DFT results

HSE06 gives BaHfTa₂O₈ (P3̄m1) a volume of 18.1 Å³ per atom.
MACE-MPA-0 (machine-learned potential) gives FeCo₃Ni (P2₁/m) a formation energy of 0.01 eV per atom.
PBEsol+DMFT gives Cr₆InP (Pm3̄) a calculated band gap of 0.00 eV.
MACE-MPA-0+D3(BJ) (machine-learned potential) predicts that AgGaSeSO₈ (C2/m) (ordered C2/m structure with 100% unlike-atom pairs) has a bulk modulus of 40 GPa.
r2SCAN predicts that RuCo₂NiIrAl₅ (Amm2) has a density of 8.153 g/cm³, a mean distance to the nearest neighbour of 2.478 Å, a lattice constant a of 2.952 Å, a lattice constant b of 4.087 Å, a lattice constant c of 20.42 Å and a mean distance from the Ir site to its 14 nearest neighbours of 2.702 Å.
PET-MAD-S 1.6+D3(BJ) (machine-learned potential) gives La₂STeH₂ (P3̄m1) a formation energy of -1.71 eV per atom.
MACE-MPA-0 (machine-learned potential) predicts that SrAlB₂O₆ (R3̄) (under 2 GPa pressure) has a volume of 11.2 Å³ per atom.
r2SCAN gives HfZr₃Co₄Fe₄In₄ (P4̄3m) a density of 9.524 g/cm³, a mean distance to the nearest neighbour of 2.681 Å, a lattice constant a of 6.205 Å and a mean distance from the Fe site to its 8 nearest neighbours of 2.687 Å.
LDA predicts that Hf₄Co₂Cu (R3̄m) (uniaxially strained by +2.4% along [0001]) has a density of states within about 0.2 eV of the Fermi level of 1.001 states/eV per atom.
LAK gives BaBiTe₂F (C2/m) a calculated band gap of 0.77 eV.
PET-OMat-S (machine-learned potential) gives NiCuAl₃ (Imm2) (remark: doubtful: it relaxed to a cell whose proportions differ from the given one's by over 8%) a bulk modulus of 121 GPa.
PBEsol+DMFT predicts that Y3NiAg2 (P4/mmm) has a largest lasting moment of a d shell in the paramagnet of 0.071 μB, a largest instantaneous moment of a d shell of 1.018 μB and a mass enhancement of the quasiparticles of 1.076.
r2SCAN gives V₃Se (I4̄2m) (uniaxially strained by +1.5% along [001]) a density of states within about 0.4 eV of the Fermi level of 0.844 states/eV per atom, an energy relative to the unstrained cell of 1.937 meV/atom and a uniaxial stress, positive in tension of 2.908 GPa.
MACE-MPA-0+D3(BJ) (machine-learned potential) gives HBr phase III (under biaxial strain of +1.2% in the (001) plane) (remark: doubtful: it relaxed to a cell whose proportions differ from the given one's by over 8%) an energy relative to the unstrained cell of 0.125 meV/atom and a mean in-plane stress, positive in tension of 0.072 GPa.
r2SCAN gives IrPt₄Al₅ (P4/mmm) a formation energy of -0.99 eV per atom.
LDA predicts that TaNbTe₄ (R3m) has a formation energy of -0.39 eV per atom.
vdW-DF-cx predicts that Zr₂PdAuGa₂ (P3m1) (ordered P3m1 structure with 25% unlike-atom pairs) has a density of states within about 0.4 eV of the Fermi level of 0.545 states/eV per atom.
HSE06 predicts that Au (uniaxially strained by -2.4% along [110]) has a density of states within about 0.2 eV of the Fermi level of 0.229 states/eV per atom and a mean Fermi velocity of 16.73 10⁵ m/s.
MS-B86bl predicts that Ir₈Ni₃ (C2/m) (uniaxially strained by +1.5% along [001]) has a density of states within about 0.4 eV of the Fermi level of 1.175 states/eV per atom.
rigid-ion Morse (force field) predicts that Ba₃Ti₂O₇ (Imm2) (under biaxial strain of -2% in the (010) plane) (remark: doubtful) has an energy relative to the unstrained cell of 7.094 meV/atom and a mean in-plane stress, positive in tension of -4.116 GPa.
PBEsol predicts that Ni₃Ag₆InSb (Cm) has a volume of 15.7 Å³ per atom.
HSE06 gives ilmenite-type ZnSnO₃ (under 10 GPa pressure) a volume of 10.9 Å³ per atom.
MACE-MPA-0 (machine-learned potential) predicts that Ru8Ag (I4/mmm) has an elastic constant C44 of 170.2 GPa, a Poisson's ratio (Hill average) of 0.262, a longitudinal speed of sound in a polycrystal of 5.924 km/s, a transverse speed of sound in a polycrystal of 3.364 km/s and an elastic Debye temperature of 458.6 K.
HSE06 predicts that Ni2Ag2In5Bi (P3m1) (+3% biaxial strain in the (0001) plane) has a volume of 21.7 Å³ per atom.